Co at the Σ5 symmetric tilt grain boundary on the (210) plane with [001] tilt axis in fcc Rh, solute swapped for a Rh atom 2.8 Å from the plane of the boundary, one per 0.81 nm² of boundary area
functional: r²SCAN
remark: this method missed its lab check
segregation energy from a substitutional site in bulk Rh (negative if bound): -0.06 eV